Computed values

Task: estimate the DFT (PBE) result for ordered Sn0.0625Ge0.0625Si0.875 (Cm, No. 8) (remark: doubtful).
Answer: me* 0.26 m_e

Task: estimate the DFT (PBE) result for In2GaAl3P6 (indium gallium aluminum phosphide) (P31m, No. 157) (remark: doubtful).
Answer: me* 0.34 m_e

Q: What does RPBE give for Cd4Mg3ZnTe8 (cadmium magnesium zinc telluride) (I-4m2, No. 119)?
A: The me* is 0.11 m_e.

Task: estimate the r2SCAN meta-GGA result for MgZnSiO4 (Imma, No. 74).
Answer: me* 0.36 m_e

Task: estimate the PBE+D3(BJ) result for a 2D slab of WMoS2Se2 (Cm, No. 8) (thickness of 3 layers) (remark: doubtful).
Answer: me* 0.79 m_e

Q: What does DFT (PBEsol) give for Sc2AlGaO6 (scandium aluminum gallium oxide) (Cm, No. 8)?
A: The me* is 0.53 m_e.

Q: What does DFT (PBE) give for Lu4Al3GaO12 (R3)?
A: The me* is 0.40 m_e.

Task: estimate the r²SCAN+D3(BJ)-ATM result for SnGe2S3Se3 (P31m, No. 157).
Answer: me* 0.36 m_e